Hf(NMe2)4 adsorbed on GaAs(100)-(2×2), ending in As dimers with one H each, molecular adsorbate, areal density 0.78 nm⁻²
functional: r²SCAN+rVV10
shortest bond from adsorbate Hf to surface As: 3.11 Å
largest change in Hf-N bond length on adsorption: 0.038 Å
largest change in C-N bond length on adsorption: -0.010 Å